With r2SCAN+rVV10, we obtain for a random alloy of Hf0.952Cr0.048Se2 [P-3m1] a ΔE_f of -1.50 eV/atom.
Calculations on a substitutionally disordered alloy of La0.5Lu1.5O3 [Ia-3] with DFT (r2SCAN) yield a ΔE_f of -3.78 eV/atom.